Simulation summary

- orthorhombic BaAg2SiTe2S2 (Fmm2, No. 42): r2SCAN+rVV10 electron effective mass mn* (density of states) 0.40 m₀, effective density of states in the conduction band at room temperature 6.4e+18 per cm³, energy difference between the first and second conduction bands 1.08 eV, hole effective mass mh* 0.50 m₀, DOS effective mass m*_DOS (holes) 0.52 m₀, valence band effective density of states Nv at room temperature 9.4e+18 per cm³
- monoclinic KYP4O12 (P21, No. 4): r²SCAN electron effective mass mn* (density of states) 0.55 m₀, effective density of states in the conduction band at room temperature 1e+19 per cm³, energy difference between the first and second conduction bands 0.50 eV, hole effective mass mh* 5.5 m₀, DOS effective mass m*_DOS (holes) 7.3 m₀, valence band effective density of states Nv at room temperature 5e+20 per cm³
- monoclinic Ag3Cd2RuO6 (C2/m, No. 12): r²SCAN electron effective mass mn* (density of states) 1.6 m₀, effective density of states in the conduction band at room temperature 5.3e+19 per cm³, splitting between the lowest CB and the next like-spin CB 0.26 eV, hole effective mass mh* 2.3 m₀, DOS effective mass m*_DOS (holes) 9.0 m₀, valence band effective density of states Nv at room temperature 6.7e+20 per cm³
- monoclinic Rb2PuO2Cl4 (C2/m, No. 12): r2SCAN+rVV10 electron effective mass mn* (density of states) 16 m₀, effective density of states in the conduction band at room temperature 1.6e+21 per cm³, splitting between the lowest CB and the next like-spin CB 0.17 eV, hole effective mass mh* 3.5 m₀, DOS effective mass m*_DOS (holes) 5.0 m₀, valence band effective density of states Nv at room temperature 2.8e+20 per cm³
- triclinic C19H13BrO3S (P-1, No. 2): r2SCAN+rVV10 electron effective mass mn* (density of states) 3.4 m₀, effective density of states in the conduction band at room temperature 1.6e+20 per cm³, energy difference between the first and second conduction bands 0.08 eV, hole effective mass mh* 16 m₀, DOS effective mass m*_DOS (holes) 9.0 m₀, valence band effective density of states Nv at room temperature 6.8e+20 per cm³
- rhombohedral Cs2Ag2CdCl6 (R-3m, No. 166): r2SCAN+rVV10 electron effective mass mn* (density of states) 0.31 m₀, effective density of states in the conduction band at room temperature 4.3e+18 per cm³, energy difference between the first and second conduction bands 2.07 eV, hole effective mass mh* 2.1 m₀, DOS effective mass m*_DOS (holes) 7.0 m₀, valence band effective density of states Nv at room temperature 4.7e+20 per cm³
- rhombohedral Rb3In(OH)6 (R-3c, No. 167): r²SCAN electron effective mass mn* (density of states) 0.47 m₀, effective density of states in the conduction band at room temperature 8e+18 per cm³, energy difference between the first and second conduction bands 1.72 eV, hole effective mass mh* 7.1 m₀, DOS effective mass m*_DOS (holes) 11 m₀, valence band effective density of states Nv at room temperature 9.5e+20 per cm³
- monoclinic CsBiFeCl6 (C2, No. 5): r2SCAN+U+rVV10 electron effective mass mn* (density of states) 11 m₀, effective density of states in the conduction band at room temperature 9.2e+20 per cm³, splitting between the lowest CB and the next like-spin CB 0.15 eV, ΔE from CBM to opposite-spin CBM 0.43 eV, hole effective mass mh* 7.8 m₀, DOS effective mass m*_DOS (holes) 3.9 m₀
- monoclinic Sr4CeHfO8 (P2/m, No. 10): r²SCAN electron effective mass mn* (density of states) 14 m₀, effective density of states in the conduction band at room temperature 1.3e+21 per cm³, energy difference between the first and second conduction bands 0.19 eV, hole effective mass mh* 4.1 m₀, DOS effective mass m*_DOS (holes) 4.8 m₀, valence band effective density of states Nv at room temperature 2.6e+20 per cm³
- triclinic Ba2Te2S5 (P-1, No. 2): r2SCAN+rVV10 electron effective mass mn* (density of states) 2.7 m₀, effective density of states in the conduction band at room temperature 1.1e+20 per cm³, energy difference between the first and second conduction bands 0.54 eV, hole effective mass mh* 1.1 m₀, DOS effective mass m*_DOS (holes) 2.0 m₀, valence band effective density of states Nv at room temperature 7.3e+19 per cm³
- cubic Cs4SrHg3F12 (Im-3m, No. 229): r²SCAN electron effective mass mn* (density of states) 0.54 m₀, effective density of states in the conduction band at room temperature 1e+19 per cm³, energy difference between the first and second conduction bands 2.14 eV, hole effective mass mh* 0.93 m₀, DOS effective mass m*_DOS (holes) 0.91 m₀, valence band effective density of states Nv at room temperature 2.2e+19 per cm³
- La2PdO2 (I4/mmm): r²SCAN electron effective mass mn* (density of states) 2.8 m₀, effective density of states in the conduction band at room temperature 1.2e+20 per cm³, energy difference between the first and second conduction bands 0.00 eV, hole effective mass mh* 0.23 m₀, DOS effective mass m*_DOS (holes) 0.97 m₀, valence band effective density of states Nv at room temperature 2.4e+19 per cm³
- cubic Fr2NaCmI6 (Fm-3m, No. 225): r2SCAN+rVV10 electron effective mass mn* (density of states) 16 m₀, effective density of states in the conduction band at room temperature 1.6e+21 per cm³, splitting between the lowest CB and the next like-spin CB 0.09 eV, ΔE from CBM to opposite-spin CBM 0.73 eV, hole effective mass mh* 1.5 m₀, DOS effective mass m*_DOS (holes) 5.6 m₀
- triclinic C22H12F8N6NiO2 (P-1, No. 2): r2SCAN+rVV10 electron effective mass mn* (density of states) 12 m₀, effective density of states in the conduction band at room temperature 9.9e+20 per cm³, energy difference between the first and second conduction bands 0.07 eV, hole effective mass mh* 9.5 m₀, DOS effective mass m*_DOS (holes) 9.9 m₀, valence band effective density of states Nv at room temperature 7.8e+20 per cm³
- monoclinic Dy5Mo2O12 (C2, No. 5): r2SCAN+U electron effective mass mn* (density of states) 2.7 m₀, effective density of states in the conduction band at room temperature 1.1e+20 per cm³, splitting between the lowest CB and the next like-spin CB 0.12 eV, hole effective mass mh* 28 m₀, DOS effective mass m*_DOS (holes) 13 m₀, valence band effective density of states Nv at room temperature 1.2e+21 per cm³
- C12H12Br2CuN2 (C2/c): r2SCAN+rVV10 electron effective mass mn* (density of states) 10 m₀, effective density of states in the conduction band at room temperature 7.9e+20 per cm³, splitting between the lowest CB and the next like-spin CB 0.00 eV, ΔE from CBM to opposite-spin CBM 0.70 eV, hole effective mass mh* 8.5 m₀, DOS effective mass m*_DOS (holes) 8.8 m₀